Within DFT (PBEsol), neutral antisite La on the Ga sublattice (La_Ga) in rhombohedral lanthanum gallium oxide (30-atom cell, from the pure elements) is found to have a formation enthalpy of 0.03 eV.
the (010) W2Mo surface (Fmmm, No. 69) (6.7 Å film) was studied in DFT (PBEsol), where its mean nearest-neighbour distance equals 2.663 angstrom, its film thickness (nucleus to nucleus) equals 4.300 angstrom and its closest atom–atom distance equals 2.661 angstrom.